First-principles data

- cubic InP (space group F-43m, cubic): LDA+SOC computed minimum vertical band gap 0.176 eV; vs experiment: band gap 1.35 eV (sphalerite, at Γ)
- ice VIII (H2O): HSE06@PBE computed minimum vertical band gap 7.537 eV; vs experiment: H2O (ice, P63/mmc): optical gap 7.4 eV (ultraviolet absorption edge)